Formula, Space group, Case, Method, Result
Sn₃ZnO₄, No. 107, "atomically thin sheet, 3 layers thick", PBE+D3(BJ)+U, computed smallest direct gap 1.628 eV
ordered Cd₀.₅Zn₀.₅Se, No. 160, -, GGA-PBEsol, volume 25 Å³/atom